{"compound": "C₁₄H₁₅N₃O₃", "space_group": "P-1, no. 2", "method": "r2SCAN+rVV10", "number of electrons in occupied 2p states per N atom": 3.4, "N 2p-band center vs. VBM (occupied states) [eV]": -4.98}